Q: What does DFT (r2SCAN) give for MoOS [P4/nmm] (remark: doubtful: it relaxed to a cell whose proportions differ from the given one's by over 8%)?
A: The volume is 14.3 Å^3/atom.

Task: estimate the revTPSS result for Ca2O6TiZr [P4mm] (remark: doubtful: it includes the strain energy of another functional's geometry).
Answer: ΔE relative to P4/mmm -45.45 meV per atom

Q: What does MACE-MPA-0 (machine-learned potential) give for Al3As3GaSb [Pmm2]?
A: The ΔEf is -0.35 eV per atom.

Task: estimate the DFT-PBEsol result for trigonal trimagnesium diarsenide (-1% biaxial strain in the (10-10) plane) (remark: doubtful).
Answer: εs 22.8